Simulation summary

Compound  Case  Theory  Remark  log10(rate on oxidised Mo / rate on SiO2) at 150 °C  log10(rate on oxidised Mo / rate on SiO2) at 250 °C
amorphous MoO3 with 4.1 OH per nm² (a model of molybdenum's native oxide) versus amorphous SiO2 with 4.1 OH per nm²  initial uptake of HfCl4 after the inhibitor acetic acid (100 Pa; a layer with a one-molecule gap in each cell wherever it stays), precursor at 10 Pa  transition-state theory on r2SCAN+rVV10 (no better than guessing on published processes)  this method missed its lab check on sticking probabilities; first steps on ideal surfaces, not a film's selectivity; one patch of a glass that a learned potential made; the slab has a lower form; this approach missed its lab check on selectivity; uptake on SiO2 may be too low; uptake on oxidised Mo is rough  0.0  0.2